orthorhombic MgO4Ru [Cmmm]
functional: r²SCAN
energy of formation: -1.5 eV/atom